formula, functional, remark, total thermal conductivity at 300 K [W/(m K)], electronic thermal conductivity at 300 K [W/(m K)], vibrational thermal conductivity at 300 K [W/(m K)]
amorphous NiIrTaP (atomic ratio Ni:Ir:Ta:P = 55:18:9:18), r2SCAN, a learned potential made the glass; this method failed its lab check, 5.00, 4.45, 0.55